DFT results

PBE gives an atomically thin sheet of SnSe2 (tin diselenide) (+1% biaxial strain in its plane) an ionization energy of 6.13 eV.
PBE predicts that an atomically thin sheet of Pt1 S6 Ti1 Zr1 has an ionization energy of 6.15 eV.
PBEsol predicts that an atomically thin sheet of Pt1 S1 Se1 (remark: doubtful) has an ionization energy of 5.63 eV.
PBEsol predicts that an atomically thin sheet of Sb1 Sc1 Se1 Te2 (remark: doubtful) has an ionization energy of 5.69 eV.
revPBE gives an atomically thin sheet of Bi1 S1 Sb1 Te2 (-1% biaxial strain in its plane) an ionization energy of 5.10 eV.
PBE predicts that an atomically thin sheet of ordered In0.5Ga0.5Se0.75Te0.25 (+0.75% biaxial strain in its plane) (remark: doubtful) has an ionization energy of 5.30 eV.
LDA predicts that an atomically thin sheet of As1 Br1 Zr1 (+2.4% uniaxial strain in its plane, at right angles to a shortest lattice vector) (remark: doubtful) has an ionization energy of 5.32 eV.
HSE06 gives a sheet of BiSbSe3 (+2.4% biaxial strain in its plane) (remark: doubtful) an ionization energy of 6.30 eV.
HSE06 gives an atomically thin sheet of ordered Sn0.5Ge0.5Bi2Te4 (remark: doubtful) an ionization energy of 5.42 eV.
PW91 gives an atomically thin sheet of AuBr (gold(I) bromide) an ionization energy of 5.47 eV.
PW91 predicts that a sheet of GeSe (-2% biaxial strain in its plane) has an ionization energy of 4.47 eV.
PBEsol predicts that an atomically thin sheet of Ge1 Sb2 Se2 Te2 (remark: doubtful) has an ionization energy of 5.64 eV.
HSE06 gives a sheet of BiCl3 an ionization energy of 8.50 eV.
PBE gives an atomically thin sheet of ordered BiSbSe0.5Te2.5 (remark: doubtful) an ionization energy of 5.11 eV.
revPBE predicts that an atomically thin sheet of Pt1 Se4 Sn1 has an ionization energy of 5.33 eV.
PBEsol predicts that an atomically thin sheet of ordered GaSe0.25S0.75 (-0.8% uniaxial strain in its plane, at right angles to a shortest lattice vector) (remark: doubtful) has an ionization energy of 6.18 eV.
r2SCAN predicts that an atomically thin sheet of ordered In0.5Ga0.5NbS2Se2 (on the lattice of ScInNb2S4Se4) (remark: doubtful) has an ionization energy of 5.74 eV.
PBE gives an atomically thin sheet of SnO (tin monoxide) an ionization energy of 5.36 eV.
r2SCAN gives a sheet of HfSSe an ionization energy of 6.15 eV.
PBEsol predicts that an atomically thin sheet of Ni1 O5 Ta2 has an ionization energy of 6.15 eV.
PBEsol gives an atomically thin sheet of ordered GeS0.5Se0.5 an ionization energy of 4.41 eV.
LAK predicts that a sheet of InScSTe2 (+2% biaxial strain in its plane) (remark: doubtful) has an ionization energy of 5.48 eV.
PW91 predicts that an atomically thin sheet of GeI2 (germanium diiodide) has an ionization energy of 6.03 eV.
PBEsol predicts that a sheet of InI3 has an ionization energy of 6.08 eV.
r2SCAN predicts that an atomically thin sheet of ordered Sb2S1.5Se1.5 (-1% biaxial strain in its plane) (remark: doubtful) has an ionization energy of 5.67 eV.
HSE06@PBE gives an atomically thin sheet of Mo1 S1 Se3 Te2 W2 (remark: doubtful) an ionization energy of 5.08 eV.
HSE06@PBE predicts that a sheet of CaSnO2 (-1.6% biaxial strain in its plane) has an ionization energy of 4.42 eV.
r2SCAN+rVV10 predicts that an atomically thin sheet of Bi1 Sb3 Se4 Te2 (-0.8% biaxial strain in its plane) has an ionization energy of 5.78 eV.
r2SCAN predicts that a sheet of InGaSe2 (remark: doubtful) has an ionization energy of 6.28 eV.
HSE06 gives an atomically thin sheet of ordered WTe1.5S0.5 (-1.5% biaxial strain in its plane) (remark: doubtful) an ionization energy of 5.37 eV.
PBE gives an atomically thin sheet of Bi2 Ge1 Te4 (remark: doubtful) an ionization energy of 4.64 eV.
PBEsol gives an atomically thin sheet of CuInP2Se6 (CIPSe) (+2% uniaxial strain along a shortest lattice vector, other dimensions held) an ionization energy of 5.08 eV.